First-principles data

Within TASK, an O vacancy near the interface of Al2SiO5 on GaN(0001) (0.8 Å into the amorphous Al2SiO5 from interface 1, the Ga face, (0001), of GaN against Al2SiO5) (remark: one site in one model; the same calculation in HSE06 missed its lab check) is found to have a transition level above valence band of GaN (+1/0) of 2.22 eV.
Within TASK, Al$_{2}$O$_{3}$/GaN(0001) with F_N near the interface (6.2 Å into the GaN from interface 1, the Ga face, (0001), of GaN against Al2O3) (remark: one site in one model; a metastable level in HSE06; the same calculation in HSE06 missed its lab check) is found to have a transition level above valence band of GaN (+2/+1) of 2.66 eV and a transition level above valence band of GaN (+1/0) of 1.99 eV.